First-principles data

r²SCAN run on t-phase ZrO2 (space group P42/nmc) with 3.12 cation% Ge and 3.12 cation% Ce, stress-free, one quasi-random Zr30GeCeO64 cell (remark: not checked against measurements) finished: shortest edge of the pseudocubic cell = 5.097 Å, middle edge of the pseudocubic cell = 5.101 Å, longest edge of the pseudocubic cell = 5.231 Å